Simulation summary

## nickel selenide (Ni$_2$Se$_3$) (space group #167)
HSE results
remark: doubtful: it includes the strain energy of another functional's geometry
heat of formation: -0.3 eV/atom

## intermetallic NiAg$_2$Cu$_2$Ir$_2$ (space group #8)
GGA-PBEsol results
heat of formation: 0.3 eV/atom

## NbO2 (space group Pnma)
LDA results
remark: doubtful: it includes the strain energy of another functional's geometry
heat of formation: -2.8 eV/atom
expt.: NbO2 (I41/a): formation enthalpy = -194 kcal/mol (298 K)

## sodium mercury selenide (Na$_2$HgSe$_2$) (space group #139)
LDA results
remark: doubtful: it includes the strain energy of another functional's geometry
heat of formation: -0.7 eV/atom

## YVGe (space group P4/nmm)
HSE results
remark: doubtful: it includes the strain energy of another functional's geometry
heat of formation: -0.7 eV/atom

## Cs$_2$RhF$_4$Cl$_2$ (space group #139)
GGA-PBEsol results
heat of formation: -1.9 eV/atom

## TaTi3P4 (space group C2)
SOGGA results
remark: doubtful: it includes the strain energy of another functional's geometry
heat of formation: -1.1 eV/atom

## Ta$_2$SbO$_7$F (space group #65)
GGA-PBEsol results
heat of formation: -2.5 eV/atom

## chalcopyrite MgSiP2 (space group I-42d)
GGA-PBEsol results
heat of formation: -0.4 eV/atom

## intermetallic NiAu$_2$Zn (space group #99)
r²SCAN results
heat of formation: -0.1 eV/atom

## β′-Mg$_9$Si$_5$
PBEsol+SOC results
remark: doubtful: it includes the strain energy of another functional's geometry
heat of formation: -0.1 eV/atom

## ordered BaPt$_2$As$_{0.25}$P$_{0.75}$ (space group #21)
OFR2 results
heat of formation: -0.9 eV/atom

## intermetallic SrLa$_3$LiMg (space group #139)
GGA-PBEsol results
heat of formation: 0.1 eV/atom

## strontium orthogermanate (space group #70)
HSE results
heat of formation: -2.6 eV/atom

## ordered Sn$_{0.5}$Ge$_{0.5}$C$_4$ (space group #8)
r²SCAN results
heat of formation: 0.9 eV/atom

## ordered Ga$_{0.75}$Al$_{0.25}$As$_{0.125}$Sb$_{0.875}$ (space group #8)
WC results
remark: doubtful: it includes the strain energy of another functional's geometry
heat of formation: -0.1 eV/atom

## W5Mo3 (space group R32)
HSE results
remark: doubtful: it includes the strain energy of another functional's geometry
heat of formation: 0.1 eV/atom

## intermetallic ZrRh$_5$Al$_4$ (space group #123)
SevenNet-0 (machine-learned potential) results
heat of formation: -1.0 eV/atom

## HfZrH4S4 (space group C2/m)
PET-OMAD-S+D3(BJ) (machine-learned potential) results
heat of formation: -1.0 eV/atom

## strontium copper indium sulfide (SrCuInS$_3$) (space group #11)
GGA-PBEsol results
heat of formation: -1.0 eV/atom

## intermetallic Ta$_5$Pt$_3$ (space group #65)
vdW-DF3-opt2 results
remark: doubtful: it includes the strain energy of another functional's geometry
heat of formation: -0.5 eV/atom

## intermetallic Sc$_3$Ru$_2$Al (space group #123)
r2SCAN+SOC results
heat of formation: -0.6 eV/atom

## Sc7Rh2Se2 (space group Imm2)
r²SCAN results
heat of formation: -1.1 eV/atom

## MgLaAg2 (space group P63/mmc)
PET-OMAD-S (machine-learned potential) results
heat of formation: -0.2 eV/atom